Mg$_2$GaAlAs$_2$Te$_2$ in Pm by HSE => calculated bandgap energy 1.70 eV
ThNH in R-3m by r²SCANh => calculated bandgap energy 2.66 eV